Formula & Space group & Case & Functional & Result \\
\hline
tetragonal copper aluminate (CuAl$_2$O$_4$) & I4$_1$/amd & Na$_\text{Al}$, 1 of 8 replaced & PBEsol & lattice parameter a 5.745 Å; unit cell dimension c 8.155 Å; average distance from the dopant site to its 6 nearest neighbors 2.174 Å; per-atom volume change ΔV/V$_0$ 2.016 % \\
tetragonal diiron boride (Fe$_2$B) & I4/mcm & Pt$_\text{Fe}$, 1 of 16 replaced & PBEsol & lattice parameter a 5.028 Å; unit cell dimension c 4.212 Å; average distance from the dopant site to its 15 nearest neighbors 2.526 Å; per-atom volume change ΔV/V$_0$ 3.123 % \\
monoclinic ordered NbAs$_{0.5}$P$_{0.5}$ & C2 & C$_\text{As}$ (site 1 of 3), doped with 12.5% carbon & r²SCAN & lattice parameter a 10.64 Å; length of lattice vector b 11.56 Å; unit cell dimension c 4.768 Å; average distance from the dopant site to its 6 nearest neighbors 2.412 Å; per-atom volume change ΔV/V$_0$ -2.087 % \\
rhombohedral Hf$_3$Y$_5$As$_8$ & R$\bar{3}$m & - & r²SCAN & lattice parameter a 7.964 Å; unit cell dimension c 19.62 Å \\
hexagonal AlZnMg$_6$ & P$\bar{6}$m2 & - & r²SCAN & lattice parameter a 6.147 Å; unit cell dimension c 4.921 Å \\
monoclinic AlZnNi$_4$ & C2/m & - & r²SCAN & lattice parameter a 8.389 Å; length of lattice vector b 2.595 Å; unit cell dimension c 6.771 Å \\
monoclinic Ni$_6$Fe$_5$Cr & C2/m & - & r²SCAN & lattice parameter a 12.33 Å; length of lattice vector b 5.034 Å; unit cell dimension c 4.365 Å \\
MoSi5C6 & P3m1 & Ga substituting for Si (site 4 of 5), 1 in 20 & r²SCAN & lattice parameter a 3.101 Å; unit cell dimension c 15.62 Å; average distance from the dopant site to its 4 nearest neighbors 1.990 Å; per-atom volume change ΔV/V$_0$ 0.806 % \\
Ge3Bi2Te6 & P1 & - & rVV10 & lattice parameter a 4.343 Å; length of lattice vector b 4.344 Å; unit cell dimension c 21.95 Å \\
monoclinic ordered Mg$_{0.125}$Cd$_{0.375}$Hg$_{0.5}$Te & Pm & Bi$_\text{Hg}$ (site 1 of 4), 1 of 8 replaced & r²SCAN & lattice parameter a 8.001 Å; length of lattice vector b 4.713 Å; unit cell dimension c 15.25 Å; average distance from the dopant site to its 4 nearest neighbors 3.044 Å; per-atom volume change ΔV/V$_0$ 2.004 % \\
hexagonal AgLaSb & P6$_3$/mmc & Ge$_\text{Sb}$, 1 of 12 replaced & r²SCAN & lattice parameter a 4.697 Å; unit cell dimension c 17.02 Å; average distance from the dopant site to its 3 nearest neighbors 2.679 Å; per-atom volume change ΔV/V$_0$ -0.940 % \\
orthorhombic Nb$_3$Ti$_3$Si$_4$ & Amm2 & Mn$_\text{Ti}$ (6-fold site), 1 of 9 replaced & PBEsol & lattice parameter a 3.437 Å; length of lattice vector b 9.404 Å; unit cell dimension c 9.297 Å; average distance from the dopant site to its 6 nearest neighbors 2.516 Å; per-atom volume change ΔV/V$_0$ -0.928 % \\
Ca2Zn3Al & P63/mmc & Mg substituting for Zn, 1 in 18 & r²SCAN & lattice parameter a 5.638 Å; unit cell dimension c 8.796 Å; average distance from the dopant site to its 12 nearest neighbors 3.069 Å; per-atom volume change ΔV/V$_0$ 1.450 % \\
monoclinic ordered Ga$_{0.625}$Al$_{0.375}$N & Pm & - & HSE06 & lattice parameter a 5.105 Å; length of lattice vector b 3.154 Å; unit cell dimension c 10.92 Å; conventional unit-cell parameter β 90.00 deg \\
rhombohedral Ti$_8$C$_4$N & R$\bar{3}$m & Mo$_\text{Ti}$ (4-fold site), 1 of 16 replaced & PBEsol & lattice parameter a 6.045 Å; unit cell dimension c 14.55 Å; average distance from the dopant site to its 4 nearest neighbors 2.114 Å; per-atom volume change ΔV/V$_0$ -0.544 % \\
Si5C & P-4m2 & Ge substituting for C, 1 in 8 & r²SCAN & lattice parameter a 3.633 Å; unit cell dimension c 15.37 Å; average distance from the dopant site to its 4 nearest neighbors 2.349 Å; per-atom volume change ΔV/V$_0$ 3.025 % \\